wurtzite gallium mononitride, F-Ge pair (F<sub>N</sub>–Ge<sub>Ga</sub>), net spin 1 μB at charge +2 and 0 μB at charge +1 by r²SCAN (remark: one charge is never the lowest (negative U); the pair isn't bound at some charges; such values missed their lab check) -> luminescence band width at 0 K for capture of an electron by the defect with charge +2 0.43 eV
a-GaZnO (Ga:Zn = 5:1), Ga atom (bonded to 5 O; 3.91 Å from the defect) at interstitial H (charge -1; as a hydroxyl; nearest metals Ga at 2.5 Å, Ga at 2.5 Å, Ga at 2.5 Å, Zn at 2.6 Å and Ga at 3.2 Å) by r²SCAN (remark: such values missed their lab check; a learned potential made the glass; metals trap two of the electrons) -> ⁷¹Ga NMR quadrupolar coupling parameter C_Q -6.8 MHz, electric field gradient asymmetry parameter 0.83